Simulation summary

At the r2SCAN meta-GGA level, trigonal ordered LaInSi₁.₅Ge₀.₅ [P3m1, no. 156] shows a density ρ of 5.699 g/cm³, a mean nearest-neighbor separation of 2.753 angstrom, a lattice parameter a of 4.375 angstrom, a length of lattice vector c of 11.68 angstrom, an average nearest-neighbor distance around Si (CN = 3) of 2.608 angstrom and an average nearest-neighbor distance around Ge (CN = 3) of 2.536 angstrom.
At the r2SCAN meta-GGA level, trigonal Y₂ZrAg₃ [P3̄m1, no. 164] shows a density ρ of 7.276 g/cm³, a mean nearest-neighbor separation of 3.022 angstrom, a lattice parameter a of 5.032 angstrom, a length of lattice vector c of 6.169 angstrom and an average distance from the Ag site to the atoms in its nearest-neighbour shell of 3.236 angstrom.
At the r2SCAN meta-GGA level, orthorhombic WAu₃ [Pmmm, no. 47] shows a density ρ of 18.97 g/cm³, a mean nearest-neighbor separation of 2.789 angstrom, a lattice parameter a of 2.789 angstrom, a b-axis length of 4.038 angstrom, a length of lattice vector c of 6.021 angstrom and an average Au-site bond length (12 nearest neighbors) of 2.897 angstrom.
According to r2SCAN meta-GGA, tetragonal ordered Mg₀.₅Zn₀.₅Se [P4̄m2, no. 115] (2/2 superlattice) has a density ρ of 4.213 g/cm³, a mean nearest-neighbor separation of 2.502 angstrom, a lattice parameter a of 4.093 angstrom, a length of lattice vector c of 11.65 angstrom, an average nearest-neighbor distance around Zn (CN = 4) of 2.470 angstrom and an average nearest-neighbor distance around Mg (CN = 4) of 2.555 angstrom.
At the HSE06 hybrid DFT level, Mg2Hg2SeS3 [Pm] shows a density ρ of 5.165 g/cm³, a mean nearest-neighbor separation of 2.491 angstrom, a lattice parameter a of 5.859 angstrom, a b-axis length of 4.159 angstrom, a length of lattice vector c of 8.248 angstrom and a β (conventional cell) of 90.11 deg.
At the r2SCAN meta-GGA level, monoclinic Sn₃S₂I₂ [C2/m, no. 12] shows a density ρ of 4.611 g/cm³, a mean nearest-neighbor separation of 2.802 angstrom, a lattice parameter a of 13.44 angstrom, a b-axis length of 4.230 angstrom, a length of lattice vector c of 8.667 angstrom and a β (conventional cell) of 99.82 deg.
At the r2SCAN meta-GGA level, GaSbNP [P3m1] shows a density ρ of 5.157 g/cm³, a mean nearest-neighbor separation of 2.234 angstrom, a lattice parameter a of 3.708 angstrom, a length of lattice vector c of 12.79 angstrom and an average distance from the Sb site to the atoms in its nearest-neighbour shell of 2.245 angstrom.
At the DFT (PBEsol) level, orthorhombic La₂LuZr₃Ga₄ [C222, no. 21] shows a density ρ of 7.143 g/cm³, a mean nearest-neighbor separation of 2.798 angstrom, a lattice parameter a of 6.130 angstrom, a b-axis length of 12.45 angstrom, a length of lattice vector c of 6.124 angstrom and an average nearest-neighbor distance around Lu (CN = 8) of 2.982 angstrom.
According to r2SCAN meta-GGA, Li3CaRu2Ga6 [R3m] has a density ρ of 5.617 g/cm³, a mean nearest-neighbor separation of 2.638 angstrom, a lattice parameter a of 5.388 angstrom, a length of lattice vector c of 24.04 angstrom, an average nearest-neighbor distance around Ca (CN = 16) of 3.130 angstrom and an average nearest-neighbor distance around Li (CN = 16) of 3.093 angstrom.
According to r2SCAN meta-GGA, LaYNi2 [Pm] has a density ρ of 6.741 g/cm³, a mean nearest-neighbor separation of 2.751 angstrom, an average nearest-neighbor distance around La (CN = 7) of 2.949 angstrom and an average nearest-neighbor distance around Y (CN = 7) of 2.932 angstrom.
According to r2SCAN meta-GGA, rhombohedral MgIn₄GaO₈ [R3m, no. 160] has a density ρ of 6.266 g/cm³, a mean nearest-neighbor separation of 2.077 angstrom, a lattice parameter a of 6.400 angstrom, a length of lattice vector c of 15.27 angstrom, an average nearest-neighbor distance around Ga (CN = 4) of 2.044 angstrom and an average nearest-neighbor distance around In (CN = 4) of 2.175 angstrom.
At the r2SCAN meta-GGA level, Zr3SnO8 [I-42m] shows a density ρ of 6.317 g/cm³, a mean nearest-neighbor separation of 2.038 angstrom, a lattice parameter a of 5.094 angstrom, a length of lattice vector c of 10.54 angstrom, an average nearest-neighbor distance around Zr (CN = 4) of 2.097 angstrom and an average nearest-neighbor distance around Sn (CN = 4) of 1.977 angstrom.